Computed values

calcium manganese oxide Ca₃MnO₄ (C2/m, no. 12), (0 1 0) facet, 5.0 Å slab by rigid-ion Morse (force field) -> surface energy 1.50 J/m2
CdZn4Se5 (I-4m2), (100) surface, 6.2 Å film by PET-MAD-S 1.6 (machine-learned potential) -> surface energy 0.45 J/m2
Ag-Cu-Zn compound AgCuZn₂ (P4/mmm, no. 123), (1 1 0) facet, 8.5 Å slab by PBE+D3 (remark: doubtful: it includes the strain energy of another functional's geometry) -> surface energy 1.61 J/m2
antifluorite Mg₂Si, (1 1 1) facet, 11.0 Å slab by RPBE (remark: doubtful: it includes the strain energy of another functional's geometry) -> surface energy 0.54 J/m2
Ni-Ag compound NiAg (P-6m2, no. 187), (11-20) facet, 9.6 Å slab by EAM (force field) -> surface energy 1.15 J/m2
TiTaC (P3m1), (11-20) surface, 10.7 Å film by DFT-PBEsol -> surface energy 3.27 J/m2
trigonal Te (P3₂21, no. 154), (10-11) facet, 8.4 Å slab by PW91 -> surface energy 0.32 J/m2
thorium ruthenium boride ThRu₂B₂ (Fddd, no. 70), (0 0 1) facet, 10.0 Å slab by r2SCAN+SOC (remark: doubtful: it includes the strain energy of another functional's geometry) -> surface energy 2.25 J/m2